First-principles data

monoclinic ZrO2 (P21/c), Cl on O's site next to Y on Zr's site, charge -1, spin 1/2, on the O site with 3 Zr at a mean 2.09 Å, about C1 symmetry, nucleus: Zr with 7 O at 2.06 to 2.29 Å, 3.11 Å from the atom with the most spin
functional: PBEsol on HSE06 geometries
remark: not checked against measurements; the sign means little, as η is near 1
quadrupole coupling eQVzz/h of ⁹¹Zr: 8.54 MHz

ordered Hf<sub>0.5</sub>Zr<sub>0.5</sub>O<sub>2</sub> (Pc, No. 7), complex formed by a W substitutional on Hf and the O vacancy, polar orthorhombic phase, Hf and Zr in alternate (001) planes, charge -1, spin 1/2, on the O site with 1 Hf and 2 Zr at a mean 2.11 Å, about C1 symmetry, nucleus: Zr with 7 O at 2.03 to 2.32 Å, 3.44 Å from the atom with the most spin
functional: PBEsol on HSE06 geometries
remark: not checked against measurements; this charge is never the stable one; the ground state is unsure
quadrupole coupling eQVzz/h of ⁹¹Zr: -26.0 MHz